monoclinic CsBiPdF6 [Cm]; DFT (r2SCAN); electron band mass 1.30 mₑ
cubic SnWO4; DFT (r2SCAN); electron band mass 9.00 mₑ
monoclinic MnSb2O6Te [C2/c]; r²SCAN+U; electron band mass 0.84 mₑ
rhombohedral RbGaAl2Cl8 [R-3]; r²SCAN+rVV10; electron band mass 0.76 mₑ
CdClF [R-3m]; r²SCAN+rVV10; electron band mass 0.41 mₑ
Cs3SrHg2F9 [P-3m1]; DFT (r2SCAN); electron band mass 0.55 mₑ
Rb2IClF6 [P1]; DFT (r2SCAN); electron band mass 5.40 mₑ
rhombohedral RbTl2ErBr6 [R3]; r²SCAN+rVV10; electron band mass 1.20 mₑ